DFT results

Task: estimate the rev-vdW-DF2 result for CH3 adsorbed on Rh(111) already carrying 6.0 Cl adatoms per square nanometre (slab area 1.01 × 10⁻¹⁴ cm² per cell).
Answer: sum of net atomic Bader charges over the adsorbate -0.09 e, adsorption-induced work function change 0.01 eV and ω_max of the adsorbate (harmonic) 3038 1/cm